r²SCAN run on Ag1 Pt2 Y1 [No. 123] (remark: metallic, and in good metals electrons carry most of the heat) finished: ratio of bulk modulus to shear modulus = 2.55, speed of longitudinal sound waves = 4.08 km s⁻¹, shear wave velocity = 2.07 km s⁻¹, Debye sound velocity v_D = 2.32 km s⁻¹, T_D = 264 K, minimum lattice thermal conductivity = 0.67 W/m-K